Calculated properties

## MgO, B_Mg–B_Mg pair, charge +2, atom: B with 3 O at 1.38 to 1.41 Å and 3 Mg at 2.40 to 2.43 Å, part of the defect
r2SCAN ΔSCF results
remark: such values missed their lab check, which had only other elements
ΔE_B(B 1s) relative to B_Mg (q = +1): 0.01 eV
B 1s initial-state CLS vs. B_Mg (q = +1): -0.05 eV
B 1s XPS shift due to final-state effects (referenced to boron substituting for magnesium in the +1 charge state): 0.06 eV